First-principles data

Within rev-vdW-DF2//r2SCAN+rVV10, the reaction N-H* + AlBr3 → N-AlBr2* + HBr (first ligand exchange) on β-Si3N4(0001) with NH2 at 6.0 × 10¹⁴ cm⁻² and NH at 6.0 × 10¹⁴ cm⁻² (1.50 nm² cell) (remark: r2SCAN+rVV10 missed its lab check on barriers; a higher saddle may lie on the way; the saddle may be that of another motion) is found to have an E_a (from the adsorbed state) of 1.37 eV, a ΔE‡ relative to separated reactants of -0.81 eV, a barrier for the reverse step from an intermediate of 0.35 eV and a largest energy rise from any state to any later state along the reaction coordinate, including product desorption of 1.69 eV.
Within r2SCAN+rVV10, one N2 molecule in amorphous GeS2 (at one cell's bottleneck, centred 2.5 Å from the nearest atom of the undisturbed glass, closest contact N to S 2.93 Å, at the transition state) (remark: a learned potential made the glass) is found to have a harmonic vibrational frequency of the guest's highest mode with the glass atoms frozen of 2460 cm-1, a 2nd largest harmonic wavenumber of the guest species with the host immobilized of 170 cm-1, a harmonic wavenumber ν̃ of the 3rd highest guest mode in a rigid glass matrix of 160 cm-1, a 4th highest harmonic normal-mode frequency of the gas species with the glass network fixed of 140 cm-1 and a 5th highest harmonic normal-mode frequency of the gas species with the glass network fixed of 120 cm-1.
Na/Y co-doped zinc-blende ZnO (4.17% Na and 4.17% Y, as fractions of cation sites) (stress-free, one quasi-random Zn44Na2Y2O48 cell) was studied in r2SCAN meta-GGA (remark: not checked against measurements), where its lattice parameter a equals 4.596 Å.
Within LAK on r2SCAN geometries, a Zn atom (bonded to 5 O; 3.42 Å from the defect) at interstitial H (charge +1; as a hydroxyl; nearest metals Ga at 2.4 Å, In at 2.6 Å, Zn at 2.7 Å, Ga at 2.9 Å and Zn at 3.4 Å) in low-density a-InGaZnO4 (ρ = 5.24 g/cm³) (remark: such values missed their lab check; a learned potential made the glass) is found to have a ⁶⁷Zn NMR quadrupolar coupling parameter C_Q of 17.5 MHz.
The reaction O-H* + ZrI4 → O-ZrI3* + HI (first ligand exchange) on hydroxylated α-Al2O3(0001) with 15.3 bridging OH per nm² (1.37 nm² cell) was studied in HSE06-D3(BJ)//r2SCAN+rVV10 (remark: not checked against measurements), where its reactant E_ad (negative for exothermic adsorption) equals -3.46 eV, its ΔE_rxn (separated reactants → separated products) equals -1.81 eV, its reaction energy from separated reactants to separated products at the most favorable site found equals -2.47 eV, its reaction energy ΔE from non-interacting reactants to adsorbed products, desorption not included equals -2.39 eV and its desorption energy of the gaseous byproduct equals 0.58 eV.
The point defect Ga_i in HfC in Fm-3m, cubic was studied in r2SCAN meta-GGA (remark: not checked against measurements), where its E_sol(Ga) vs. bulk Ga equals 6.88 eV.
Within rev-vdW-DF2, Mo(N(CH3)2)4 adsorbed on Mo(321) precovered with 10.8 H per nm² (1.67 nm² cell) is found to have a net adsorbate charge (Bader partitioning of the electron density) of -0.32 e, a work function change upon adsorption, ΔΦ of -1.67 eV and a maximum harmonic vibrational wavenumber of the adsorbate of 3093 cm-1.
The ligand transfer F* + Al(CH3)3 → CH3* + AlF(CH3)2, which hands CH3 to a top Zn atom (originally bonded to 4 F and 1 O; already with 1 CH3 in place of as many F; already 4.5 Å from its original site) on fluorinated ZnO(10-10) in the wurtzite structure, 11.9×10¹⁴ F/cm² (1.34 nm² cell) was studied in r2SCAN+rVV10 (remark: this method missed its lab check on barriers; a higher saddle may lie on the way; a lower path may exist; a more strongly bound state lies off this path; the barrier may be largely the molecule's release from another site; the surface is metastable, as it has a lower form), where its maximum energy climb along the path through desorption, from any state to a later one equals 1.52 eV.
Within r2SCAN+rVV10//rev-vdW-DF2, SiH4* dissociation into SiH3* and H* on Si-terminated CoSi2(111) with 5.4 preadsorbed Co atoms per nm² (1.12 nm² cell) (remark: the same calculation in rev-vdW-DF2 missed its lab check on clean surfaces' barriers; may include the slab's own magnetism; an adsorbed state may be short-lived; it may split as it lands; no saddle was found on the path; the top lies below the separated reactants or products) is found to have a maximum energy along the proposed reaction path, relative to the adsorbed reactant of -0.15 eV.
polar o-Hf0.5Zr0.5O2 co-doped with cation-site La (3.12%) and anion-site H (1.56%) (stress-free, one quasi-random Zr16Hf15LaO63H cell) was studied in r2SCAN meta-GGA, where its tr(ε^S)/3 (static, relative) equals 23.9, its κ along the long axis a (static, fixed strain) equals 20.7, its b-axis static k value at fixed strain equals 25.9 and its κ along the polar axis c (static, fixed strain) equals 25.3.
V_O–2H complex near the interface of m-HfO2(001) on a-SiO2 (2.0 Å into the amorphous SiO2 from interface 1) was studied in r2SCAN meta-GGA (remark: one site in one model; the passivant doesn't stay bonded at the defect; not checked against measurements), where its binding energy (positive if bound) relative to 2 separate atoms of interstitial H 3.2 Å into the amorphous SiO2 (Fermi level at the VBM of monoclinic HfO2) equals -2.28 eV.
Within r2SCAN meta-GGA, an O atom (bonded to 1 Si at 1.60 Å and 1 La at 2.20 Å with an angle of 137°; bonded to the added La; 4.5 Å into the amorphous SiO2 from the electrode's outer plane) at La on Si's site (3.0 Å into the amorphous SiO2 from the electrode's outer plane) in a stack of W(110)/a-SiO2/W(110) stack with 1.8 extra O atoms per nm² (remark: one small model of the interface; the stack has a lower, rebuilt form; includes a wider rearrangement of the stack; atoms move off their sites) is found to have a ground-state QTAIM charge of O of -1.53 e and a number of electrons gained by the core-ionized atom in bands within ~1 eV of E_F of 0.00.